First-principles data

## (100)-oriented AuPtTi surface [P4/nmm], 10.1 Å thick
PBEsol results
DOS near EF (about ±0.2 eV): 0.783 states/eV per atom

## K2CaSn2S4 [C2/m], (010) surface, 8.1 Å film
PBEsol results
CBM depth below vacuum: 3.23 eV

## Zn3Cu2Ni [P4/mmm]
HSE06 results
DOS near EF (about ±0.4 eV): 0.265 states/eV per atom

## Ga2InAl3Rb4 [Imm2]
PBEsol results
mixing energy relative to Rb4Al5In and Rb4InGa5 in the Imm2 structure: -16.14 meV/atom

## (11-20)-oriented Cd2KRbAs2 surface [P-3m1], 4.5 Å thick
PBEsol results
CBM depth below vacuum: 1.55 eV

## Al7P3As3Sb [Imm2], neutral phosphorus vacancy defect (VP) (site 2 of 3), cell size N_atoms = 28
HSE06 results
calculated energy gap between occupied and unoccupied states: 0.000 eV

## (100)-oriented NiPtCoFe surface [I-4m2], 3.7 Å thick
HSE06 results
workfunction: 4.28 eV

## Mg5Pt3 [I4/mcm], (101) surface, 4.7 Å film
N12 results
remark: doubtful
DOS near EF (about ±0.2 eV): 0.408 states/eV per atom